DFT results

Calculations on SiH3SiH2SiH2 adsorbed on Si-terminated IrSi(011) (axes b < a < c) precovered with 8.9 Cl per nm² (1.57 nm² cell) with optB88-vdW//rev-vdW-DF2 (remark: the same calculation in rev-vdW-DF2 missed its lab check on clean surfaces) yield an E_f (vs. SiH₄(g), H₂(g)) of -0.84 eV.

With r2SCAN on r2SCAN+rVV10 geometries, we obtain for a cubic-derived (Fm-3m) ZrO₂ (111) film with 5 layers of metal ions and vacuum on both sides (with 2 × (O replaced by NH) on each face per 45 Å² cell) (remark: not checked against measurements) an energy of the parent bulk crystal relative to the bulk monoclinic (P21/c) phase of 167.6 meV per cation.